Simulation summary

HRhS2 [Pmn21], -2% biaxial strain in the (010) plane by HSE06+D3 → longest distance from Rh to its first shell of neighbours 2.360 Å, strain normal to the (010) plane 2.416 %